Computed values

## ZrSiC2 (P3m1)
PBE results
bulk modulus: 158 GPa